Computed values

formula  lab value  functional  computed largest spacing between adjacent energy levels near the Fermi level [eV]  computed energy gap between occupied and unoccupied states [eV]
15R-silicon carbide  band gap = 2.9 eV (15R, indirect)  HSE06@PBE  2.891  2.891